crystal, space group, case, method, remark, result
a-InGaZnO4 obtained at a quenching rate of 3 K ps⁻¹, -, "O atom (bonded to 2 In and 2 Zn; 3.67 Å from the defect) at interstitial H (charge -1; as a hydroxyl; nearest metals Ga at 2.3 Å, Zn at 2.5 Å, Zn at 2.6 Å, In at 3.0 Å and Zn at 3.1 Å)", r2SCAN meta-GGA, "such values missed their lab check; a learned potential made the glass; it may ionize in a larger cell; metals trap two of the electrons, and in HSE06 such forms are almost never as stable as charge +1", electric quadrupole coupling constant C_Q of the O-17 nucleus -2.18 MHz; asymmetry parameter η of the electric field gradient tensor 0.24
0.5 ML O(3-fold hollow)/Mo(110)-(2×1), -, "C atom (bonded to 3 H and C) of intact adsorbed RuCpEt(CO)2, coverage = 0.89/nm2", RPBE ΔSCF on r2SCAN+rVV10 geometries, not checked against measurements, "core-level C 1s binding-energy shift (relative to C bonded to 3 H and C in gaseous RuCpEt(CO)2, after adding the adsorbate-free surface's work function) -0.81 eV"
amorphous HfO2 surface with OH at an areal density of 6.7 nm⁻², -, "N atom (bonded to 2 C) of intact adsorbed 1,2,4-triazole, coverage = 0.84/nm2", PBEsol ΔSCF on r2SCAN+rVV10 geometries, "its lab check passed, but had no case like this; one small patch, and a learned potential made the glass", N 1s XPS peak position on a binding-energy scale zeroed at the adsorbate-free surface's vacuum level and calibrated with one measured line 404.18 eV
alpha-Al2O3, "R-3c, #167", "Y on the Al site, q = +1, S = 1/2, approximately C1 symmetry", HSE06 hybrid DFT, -, total spin population on the Al atoms -0.02 electrons; total spin population on the O atoms 1.01 electrons; total spin population on the Y atoms 0.01 electrons
"ZrO2, polar orthorhombic phase (Pca21)", -, (111) thin film under -3% biaxial strain, DFT-LDA, not checked against measurements, cell length a 5.145 Å; lattice parameter b 4.966 Å; unit-cell dimension along the c axis 4.983 Å
gas-phase reaction CH2F2 → CHF + HF, -, -, optB88-vdW//PBE0-D3(BJ), not checked against measurements, ΔH_rxn at 298 K 333.2 kJ/mol
Cl5Ta, "C2/m, #12", -, RPBE//rev-vdW-DF2, has imaginary modes; on a k-mesh that can miss the band edges, calculated band-gap energy 2.8 eV
B4C, Cm, interstitial Mo, r2SCAN with HSE06 band edges, a lower state may be missing; less sure for a partly filled d or f shell; an unsure finite-size correction; a charge may not be stable; the host's gap may be too narrow, (2+/+) thermodynamic transition level above the valence band edge 1.46 eV; (2+/+) thermodynamic transition level below the conduction band edge 2.34 eV
a-In-Zn-O (cation ratio In:Zn = 1:2), -, "O atom (neighbours Zn at 1.96 Å (which has 4 O), Zn at 1.99 Å (4 O), In at 2.20 Å (5 O), In at 2.26 Å (6 O)), pristine structure from quench run 2", LAK ΔSCF on r2SCAN geometries, not checked against measurements; a learned potential made the glass, O 1s XPS binding energy shift vs. the mean over O atoms in the defect-free film 0.18 eV
a-SiO2 slab with 4.1 surface OH per nm², -, "acetone adsorbed, cell footprint 1.45 nm²", optB88-vdW//r2SCAN+rVV10, not checked against measurements; one patch of a glass that a learned potential made; the slab has a lower form, "energy of molecular adsorption, with negative values meaning bound -1.30 eV"
Cp-covered Al/Ir-terminated IrAl(110), -, 1.02 nm² of surface per periodic cell, RPBE//rev-vdW-DF2, "not checked against measurements; a forced packing, past saturation", "average formation energy per adsorbate with respect to CH4 and H2 gases, 4.9 adsorbates/nm² 7.74 eV"
gaseous Al(iBu), -, name: isobutylaluminium, binary-encounter-Bethe (BEB) theory on Hartree-Fock orbitals with an ωB97M-V threshold, not checked against measurements, Maxwellian electron-impact ionization rate coefficient at Te = 2 eV 1.2e-15 m³/s; Maxwellian electron-impact ionization rate coefficient at Te = 3 eV 6.2e-15 m³/s; Maxwellian electron-impact ionization rate coefficient at Te = 5 eV 2.9e-14 m³/s; Maxwellian electron-impact ionization rate coefficient at Te = 10 eV 1.2e-13 m³/s
decomposition of adsorbed CHCHC(O)CHCCHC to adsorbed CCHCCHCO and adsorbed C2H2 on the Ni(111) surface, -, -, rev-vdW-DF2, not checked against measurements, energy of reaction with all species adsorbed separately -0.36 eV
InLi2Pt, "F-43m, #216", at the r2SCAN equilibrium geometry, r2SCAN with spin–orbit coupling, -, Fermi velocity averaged over the Fermi surface 9.64 ×10⁵ m/s
Si-I, -, "Sn–Fe defect pair (Sn_Si–Fe_i), charge +1, spin 3/2, about C2v symmetry, nucleus: Si with 4 Si at 2.35 to 2.39 Å and 1 Fe at 2.79 Å, 2.79 Å from the atom with the most spin", DD-PBE0 on HSE06 geometries, the isotropic part lacks core polarization, A_iso(²⁹Si) -4.27 MHz; ²⁹Si anisotropic HFCC A_aniso (A∥ = A_iso + 2A_aniso) 0.82 MHz
Si2Ti, "Fddd, #70", Hf on the Si site, optB86b-vdW on r2SCAN geometries, not checked against measurements, dissolution energy of Hf with elemental bulk Hf and Si as reference states 1.29 eV